Calculated properties

DD-r2SCANH gives C6H4F4Br2N2 (space group P-1) (on the lattice of C6H4F4I2N2) a calculated smallest direct gap of 7.517 eV.
BLYP predicts that CaNb2S6 (space group C2/m) (-3% uniaxial strain along [100]) has a calculated band gap of 0.92 eV.
GGA-PBEsol gives BaSrTi2Sn4O12 (space group I4mm) a lattice constant a of 5.630 Å, a lattice constant c of 16.41 Å, a density of 6.307 g/cm³, a mean distance to the nearest neighbour of 2.088 Å, a shortest distance from Ba to its first shell of neighbours of 2.693 Å and a longest distance from Ba to its first shell of neighbours of 2.963 Å.
HSE06+D3(BJ) gives TiVPb2S8 (space group P-3m1) (on the lattice of TiVSn2S8) a largest spin moment on one atom of 1.150 μB.